F6NaRu in P312
functional: DFT (LDA)
remark: doubtful
harmonic average of the effective mass of holes over crystal directions: 5.738 m_0

MoC (molybdenum monocarbide) in Cmcm, at 8 GPa
functional: hybrid DFT (HSE06)
mean atomic volume: 10 Å3/atom

AlGaTiV in Pmmm
functional: HISS
calculated E_gap: 0.0 eV

Cs4Li4PoTe3 in I4mm
functional: DFT (PBEsol)
static dielectric constant κ: 9

O6Sc2SrZr in P-3m1
functional: PET-OMat-S (machine-learned potential)
arithmetic mean of the Voigt and Reuss shear moduli: 49.88 GPa
VRH-averaged elastic modulus E: 133.5 GPa
elastic modulus C11: 192.7 GPa
elastic modulus C12: 99.47 GPa
elastic modulus C13: 107.3 GPa
elastic modulus C33: 230.7 GPa

RbTaSBr4 in C2
functional: r²SCAN+D3(BJ)
electron effective mass: 1.24 m_0

Ag2CdS4Zr in I-42m
functional: DFT (PBEsol)
static dielectric constant κ: 11

AuPtSi4Sr2Zn2 in C222
functional: OFR2
electronic DOS in a window of about ±0.4 eV centered on the Fermi energy: 0.276 states/eV per atom

N3NbRuZr in P6_322
functional: DFT (r2SCAN)
enthalpy of formation: -0.8 eV per atom

AlIn3N4 in Pm-3m
functional: DFT (r2SCAN)
mean atomic volume: 12 Å3/atom

CN2NbTa5 in P3m1
functional: DFT (r2SCAN)
phonon-induced electrical resistivity parallel to the basal plane at 300 K: 31.94 μΩ-cm
phonon-limited resistivity along the c axis at 300 K: 34.18 μΩ-cm
electron-phonon interaction constant lambda: 0.634
electronic mean free path ℓ at 300 K: 4.017 nm

Mg3SSe2 in P3m1
functional: r²SCAN+D3(BJ)-ATM
harmonic average of the effective mass of holes over crystal directions: 0.857 m_0

AgBaSe3Y in Cmcm
functional: DD-RSH-CAM
calculated minimum vertical band gap: 2.836 eV

TeW3 in Pm-3n, keeping the Nb3Te lattice
functional: hybrid DFT (HSE06)
calculated E_gap: 0.0 eV

IrTaZr2 in P4_2/mmc
functional: PET-MAD-S 1.6 (machine-learned potential)
mean atomic volume: 19 Å3/atom

B2O6SiZn in R-3
functional: DFT (r2SCAN)
remark: without LO-TO splitting
highest-frequency Γ mode without LO–TO splitting: 1264 cm-1